Computed values

Sb2SSe2 (space group C2/m) was studied in HSE06+D3(BJ), where its volume equals 24.6 Å³ per atom.
Within r²SCAN, Ta4TiPt3 (space group Cmmm) is found to have a volume of 16.6 Å³ per atom.